1. free pair of neutral helium and iron atoms, head-on impact, CM-frame energies, lowest electronic state obtained: scalar-relativistic MP2 (remark: not checked against measurements) turning-point distance for a collision energy of 1 eV 1.775 Å, turning-point distance for a collision energy of 3 eV 1.279 Å, turning-point distance for a collision energy of 10 eV 0.996 Å, turning-point distance for a collision energy of 30 eV 0.764 Å, turning-point distance for a collision energy of 100 eV 0.532 Å, turning-point distance for a collision energy of 300 eV 0.3631 Å
2. the reaction SiFI2* → SiI2* + F* on Si-terminated hexagonal MoSi2(10-11): harmonic transition-state theory on optB88-vdW//rev-vdW-DF2 (remark: the same calculation in rev-vdW-DF2 missed its lab check on barriers; the surface itself rearranges) log10 of the backward rate constant in site⁻¹ s⁻¹ at 300 °C and unit coverages 4.1
3. gaseous Ga(OH), name: hydroxogallium: CCSD(T)//ωB97X-D3(BJ) (remark: not checked against measurements) ionisation energy (vertical) 9.76 eV, first adiabatic ionization energy 9.67 eV
4. Ruddlesden-Popper form of Sr5Ti4O13, (001) film at +2% biaxial strain, space group Cmc21: PBEsol (remark: not checked against measurements) lowest zone-center optical phonon frequency of the 44-atom cell without LO-TO splitting 50 1/cm, frequency of the highest zone-center optical mode (44 atoms per cell, no LO/TO splitting) 802 1/cm
5. elementary step *SiClN(C(CH3)(NCH3))(CH3) → *SiN(C(CH3)(NCH3))(CH3) + *Cl over NiSi2(111) (Si-terminated): RPBE//rev-vdW-DF2 ETS − EIS, with the adsorbed reactant as initial state 0.43 eV
6. clean NiSi(010) (Pnma setting, b the shortest axis), surface Si atom (bonded to 4 Ni and Si, and to O of the adsorbate; 0.1 Å above the adsorbate-free surface's top heavy atom) beside reacted SOCl2 (split into OS (on Ni and Si) and 2 × Cl (on Si)), at a coverage of 0.89/nm²: RPBE ΔSCF on r²SCAN+rVV10 geometries (remark: its lab check passed, but had no case like this; the thin slab distorts; the surface is metastable, as it has a lower form; other products may be lower) Si 2p3/2 BE (vs. EF, one-point calibration to experiment) 99.79 eV, Si 2p3/2 binding energy shift relative to the substrate peak 0.11 eV
7. hydroxylated monoclinic ZrO2(-111), with 2.3 terminal OH, 2.3 bridging OH and 2.3 H2O per nm², surface O atom (bonded to 4 Zr; 3.2 Å below the surface's top heavy atom; one of 6 alike): HSE06 ΔSCF on r²SCAN+rVV10 geometries (remark: its lab check passed, but had no case like this) O 1s core-electron binding energy (CEBE) relative to vacuum after calibration to a single measured line 534.99 eV, O 1s binding energy shift relative to the substrate peak 0.49 eV
8. Me-amd ligand loss from AlH2(Me-amd)* to give AlH2* and Me-amd* on RhAl(110) with Al/Rh termination, Me-amd: N,N'-dimethylacetamidinate: harmonic transition-state theory on r²SCAN+rVV10//rev-vdW-DF2 (remark: the same calculation in rev-vdW-DF2 missed its lab check on barriers; only an estimate, as no saddle converged; further bonds break past the saddle) base-10 logarithm of the forward reaction rate constant in s⁻¹ at 200 °C -10.2, base-10 logarithm of the forward reaction rate constant in s⁻¹ at 300 °C -6.4, base-10 logarithm of the forward reaction rate constant in s⁻¹ at 400 °C -3.7, log10 of the backward rate constant in site⁻¹ s⁻¹ at 300 °C and unit coverages 4.6, log10 of the reaction probability per gas-surface collision at 300 °C 0.0
9. α-GeTe, Mg interstitial defect (Mg_i): DD-RSH-CAM r_min(Mg–Te), charge state q = +2 2.77 Å
10. a-InGaZnO4 obtained at a quenching rate of 270 K ps⁻¹, Ga atom (bonded to 5 O; 2.57 Å from the defect) at interstitial H (charge -1; as a hydroxyl; nearest metals Ga at 2.5 Å, Ga at 2.6 Å, Zn at 2.6 Å, In at 2.7 Å and Ga at 2.8 Å): r2SCAN (remark: such values missed their lab check; a learned potential made the glass; it may ionize in a larger cell; metals trap two of the electrons, and in HSE06 such forms are almost never as stable as charge +1; includes a lasting rearrangement of the glass) ⁷¹Ga C_Q 27.8 MHz, electric-field-gradient (EFG) asymmetry η 0.18
11. β-Si3N4 [P63/m], P on Si's site next to P on Si's site, charge 0, atom: N with 1 P at 1.54 Å and 1 Si at 1.67 Å, 1.5 Å from the defect: HSE06 ΔSCF on r²SCAN geometries (remark: such values missed their lab check) N 1s core-level shift relative to the same site in the perfect crystal -1.23 eV, N 1s core-level shift with respect to the site-averaged pristine bulk value -1.54 eV
12. Cl⁻/MoO2Cl2(py) DEA channel (gas phase, MoO2Cl(py) as the neutral fragment), py: pyridine: r²SCAN-D4//ωB97X-D3(BJ) (remark: not checked against measurements) thermodynamic threshold energy at 0 K -0.12 eV
13. amorphous SiOCN (hydrogen content 11 at.%, cell composition Si40O40N18C10H14), one NO molecule, at one cell's bottleneck, in a ring of 9 Si, 2 C, 4 N and 3 O atoms, centred 1.96 Å from the nearest atom of the undisturbed glass, closest contact N to H 2.33 Å: r²SCAN+rVV10 (remark: the glass is a bond-switching model; the search can miss sites where the gas takes an electron or reacts) length of the activated jump 4.6 Å, maximum host-atom displacement between the endpoints of the migration step 0.5 Å, hopping barrier for that one jump from its shallower minimum, using coarser settings 0.37 eV, diffusion barrier of that individual hop from its more stable site, with coarser settings 0.90 eV
14. substitutional N on the O site in amorphous In-Ga-O (In:Ga = 2:1), at an O site originally bonded to Ga at 1.85 Å, In at 2.17 Å, In at 2.18 Å, Ga at 2.23 Å, Fermi level at the conduction band minimum, against ½N2 and ½O2: DD-PBE0 (remark: a learned potential made the glass; not checked against measurements, and a related check on crystals missed; a single hole may be bound too weakly; one site in one model) defect formation energy, q = 0 4.72 eV
15. Li and Al co-doped wurtzite ZnO (16.7% and 16.7% of cation sites, respectively), zero stress, single Zn32Li8Al8O48 SQS, monodomain state: HSE06 (remark: the same calculation in r2SCAN+rVV10 missed its lab check) piezo coefficient d33 10.6 pm/V, piezo coefficient d31 -4.7 pm/V, piezo coefficient d15 -8.9 pm/V, clamped-film piezoelectric coefficient d33,f along c 6.33 pm/V
16. aqueous reaction of water with the SiO2 model cluster Si(OSiH3)F2-OSiH3 that breaks the Si–O bond, +3 explicit H2O, pure H2O, associative: ωB97M-V/SMD//B3LYP-D4 (remark: this method missed its lab check) fourth transition-state free energy with respect to infinitely separated reactants (silicon–oxygen bond cleavage, 25 °C) 43.2 kJ mol⁻¹, ΔG of the product complex vs. separated reactants (25 °C) 27.4 kJ mol⁻¹
17. gas-phase reaction SeH(SiH3) → SeH + SiH3: PBE0-D3(BJ) reactant Se-Si distance to the leaving group 2.277 Å, sum of Wiberg-Mayer bond orders to the leaving ligand 1.02, inverse compliance constant of the breaking bond 205 N/m, sum of Bader atomic charges over the leaving ligand in the reactant 0.62 e, ΔE_elec for dissociation into unrelaxed fragments 334 kJ mol⁻¹
18. Si-covered W(110) surface (atomic Si adlayer), simulation cell of 1.14 nm² in the surface plane: rev-vdW-DF2 mean formation energy per adsorbate at 0.9 per nm², against SiH4(g) and H2(g) -1.29 eV, mean formation energy per adsorbate at 2.6 per nm², against SiH4(g) and H2(g) -1.36 eV, mean formation energy per adsorbate at 5.3 per nm², against SiH4(g) and H2(g) -1.29 eV, mean formation energy per adsorbate at 10.5 per nm², against SiH4(g) and H2(g) -1.13 eV, mean formation energy per adsorbate at 14.1 per nm², against SiH4(g) and H2(g) -1.02 eV, mean formation energy per adsorbate at 16.7 per nm², against SiH4(g) and H2(g) -0.87 eV
19. monoclinic HfO2 [P21/c], W on Hf's site, charge -1, spin 3/2, about C1 symmetry, nucleus: W with 7 O at 2.03 to 2.72 Å, part of the defect and with the most spin: r²SCAN on HSE06 geometries (remark: transition-metal guests' couplings missed their lab check; the orbital term is left out, and may be large; the isotropic part lacks core polarization; in a test radical the isotropic part was over 25% off the all-electron value) b(¹⁸³W) (hyperfine tensor with A∥ = a + 2b) 1.36 MHz
20. one Ru atom in Mo(100) (substitutional site, top surface layer): RPBE on rescaled rev-vdW-DF2 geometries (remark: the same calculation in rev-vdW-DF2 missed its lab check on pure metals) substitution energy of Ru for Mo relative to bulk Ru and bulk Mo -0.45 eV, segregation energy E_seg with respect to the same type of site at a depth of 4.6 Å (negative if this site is favoured) -0.85 eV
21. F on O's site in amorphous In-Zn oxide (In:Zn = 2:1), at an O site originally bonded to In at 2.04 Å, In at 2.05 Å, In at 2.11 Å, Fermi level at the conduction band minimum, against ½F2 and ½O2: HISS (remark: a learned potential made the glass; not checked against measurements; one site in one model; the ion has left its site, so it's more like an interstitial near a neutral vacancy) defect formation energy, q = -1 0.49 eV
22. (100) face of silicon, 2×1 reconstructed and covered with one hydrogen per dimer atom, after gaining 5.1 HCl units per square nanometer, recoil ejection of SiCl3 from the surface, whole SiCl3 group kicked along the outward surface normal, 1 Si–Si bond to the surface, group's Si atom 1.07 Å below the topmost atom, 1.18 nm² cell, 0 K: r²SCAN molecular dynamics (remark: this method missed its lab check on differences between elements' cohesive energies; the threshold for a recoil of one of its atoms alone could be quite different) minimum recoil kinetic energy needed to escape the surface 4.33 eV, threshold recoil energy normalized to the frozen-atom removal energy 1.48
23. the reaction Ru(MeCp)2* + H* → Ru(MeCp)* + MeCpH* on Ru(0001), MeCpH: 1-methylcyclopentadiene: harmonic transition-state theory on rev-vdW-DF2 (remark: this method missed its lab check on barriers; the path may rise further; only an estimate, as no saddle converged) log10 of the forward rate coefficient in s⁻¹ per surface site at 200 °C, for unit coverages of the reactants -1.3, log10 of the forward rate coefficient in s⁻¹ per surface site at 300 °C, for unit coverages of the reactants 1.2, log10 of the forward rate coefficient in s⁻¹ per surface site at 400 °C, for unit coverages of the reactants 3.0, log10 of the backward rate constant in site⁻¹ s⁻¹ at 300 °C and unit coverages -12.0
24. Cl at the Rh(111)/TiN(111) coincidence interface with Ti-terminated TiN, solute at an Rh site, 1.2 Å from the interface plane, 1.00 nm² of interface per solute atom, matching 16:13 surface unit cells, rotated 13.9°, TiN at -0.4% and -0.4% strain: r2SCAN (remark: not checked against measurements; an idealized interface, with no sites tried inside the TiN) E_seg vs. substitutional solute in bulk Rh (E_seg < 0: segregation favored) -0.76 eV
25. N/Rh(110), 1.6 N/nm², most stable site: r²SCAN+rVV10 on rescaled rev-vdW-DF2 geometries (remark: the same calculation in rev-vdW-DF2 missed its lab check on pure metals) N adsorbate formation energy relative to NH3(g) less 3/2 H2(g) (negative means exothermic) 0.68 eV
26. a 4-atom Pd cluster on graphene, lowest flat-lying form: r²SCAN+rVV10 minimum intra-cluster Pd-Pd bond length 2.71 Å, nearest-neighbor distance to a surface C atom 2.15 Å, total Bader charge of the cluster 0.44 e, total Hirshfeld spin moment of the cluster 0.0 μ_B, cluster–support adhesion energy, E_adh (gas-phase cluster fixed in the adsorbed geometry as reference, positive for binding) 2.42 eV
27. indium zinc oxide (amorphous, 1 In per 3 Zn), O atom (neighbours Zn at 1.92 Å (which has 3 O), Zn at 2.05 Å (4 O), Zn at 2.06 Å (4 O), In at 2.18 Å (5 O); 2.78 Å from the defect) at an O vacancy (charge +2; the missing O was bonded to 4 Zn; nearest metals Zn at 2.4 Å, Zn at 2.5 Å, Zn at 2.5 Å, Zn at 2.6 Å and Zn at 2.8 Å), convolved with a 1 eV broadening function, energies calibrated on the observed peak of ZnO: LAK with a full core hole on r²SCAN geometries (remark: such values missed their lab check; a learned potential made the glass) O K-edge absorption onset at a cross section of 0.25 Mb 531.62 eV, absorption-weighted mean photon energy ⟨E⟩ at the O K edge from 528 to 548 eV 538.54 eV, energy of the 1st of 4 peaks in the oxygen K-edge X-ray absorption spectrum 533.1 eV, E_peak (O K-edge XAS, 2nd of 4 peaks) 538.3 eV, O K-edge absorption peak energy (3rd of 4 peaks) 540.8 eV, photon energy of the 4th of 4 absorption maxima at the oxygen K edge 546.4 eV
28. interstitial H near the interface of amorphous Al2O3 on amorphous InGaZnO4, 0.1 Å into the amorphous Al2O3 from interface 2, bonded to 1 O at charge +1, bonded to 1 Ga at charge -1, Fermi level at the VBM of amorphous InGaZnO4, against H2 molecules: r2SCAN (remark: one site in one model; not checked against measurements) formation energy (q = -1) 3.69 eV
29. aqueous half-reaction [MoO2(H2O)4]²⁺ + H⁺ + e⁻ ⇌ [MoO(OH)(H2O)4]²⁺: r²SCAN-D4/SMD//B3LYP-D4 with 12 explicit outer waters (remark: the method's mean absolute error on like measurements is 0.30 V) E° vs SHE -0.01 V
30. amorphous mixed oxide of indium, gallium and zinc in the atomic proportions 4:1:1, O atom (bonded to 2 In, 1 Ga and 1 Zn; 2.78 Å from the defect) at an O vacancy holding two H (charge 0; as two H on metals; the missing O was bonded to 3 In and 1 Ga; nearest metals In at 2.2 Å, In at 2.2 Å, In at 2.2 Å, Ga at 2.3 Å and In at 3.1 Å): LAK on r²SCAN geometries (remark: such values missed their lab check; a learned potential made the glass) NQCC C_Q for ¹⁷O -2.85 MHz
31. InAs [F-43m], antiphase boundary on (110), after sliding sideways from the ideal structure, under 2% compressive biaxial strain in the plane, repeated every 30 Å: HSE06 on r²SCAN geometries (remark: not checked against measurements) calculated BGN 0.186 eV, valence band maximum relative to that of the perfect crystal 0.153 eV, conduction band offset relative to the perfect crystal (positive upward) -0.034 eV, calculated reference band gap, defect-free bulk 0.396 eV
32. an adatom of Li on free-standing monolayer 2H-WSe2: r²SCAN+rVV10 q at EF = E_VBM + Eg/2 1 e